Formula & Case & Method & Remark & Result \\
\hline
amorphous SiO$_{2}$ with a methylated surface, used as a model of SiOCH, having 2.8 Si-CH$_{3}$ and 1.4 OH per square nanometer & reaction OH* + aniline → NHPh* + H2O, 1.45 nm² of surface per supercell & rev-vdW-DF2//r2SCAN+rVV10 & r2SCAN+rVV10 missed its lab check on barriers; one patch of a glass that a learned potential made; the slab may have a lower form & ΔE‡ (from the adsorbed state) 1.75 eV; energy of the transition state with respect to the separated reactants 0.85 eV \\
Si(111) covered by 1 ML H (one per top Si atom) & etch step (*Si)SiF3 + H2O2(g) → *Si(OH) + SiF3(OH)(g) (H2O2 breaking the last Si-Si back bond; once the site has reacted with 2 HF), periodic surface cell, 1.15 nm² in area & RPBE//r2SCAN+rVV10 & r2SCAN+rVV10 missed its lab check on barriers; a lower path may exist & ΔE‡ relative to the adsorbed state 0.92 eV; E$_{TS}$ − E$_{separated}$ reactants 1.00 eV; energy barrier of the back reaction from the adsorbed products 5.96 eV; overall activation energy with desorption included, taken as the largest climb from any state to a later one 1.00 eV \\